Simulation summary

- wurtzite AlN [P63mc], Ru on Al's site, net spin 1 μB at charge 0 and 2 μB at charge -1: HSE06 (remark: the spin is unsure; such values missed their lab check) PL FWHM (0 K, electron capture, initial charge 0) 0.56 eV, luminescence band width at 0 K for capture of a hole by the defect with charge -1 0.55 eV
- two-atom system of uncharged He and Re in free space, lowest electronic state found, classical scattering, repulsive part of the potential, vs. center-of-mass energy: scalar-relativistic CCSD(T) (remark: not checked against measurements) transport cross-section σtr at E = 100 eV 1.71 Å², transport cross-section σtr at E = 300 eV 0.905 Å², transport cross-section σtr at E = 1000 eV 0.392 Å², transport cross-section σtr at E = 3000 eV 0.157 Å²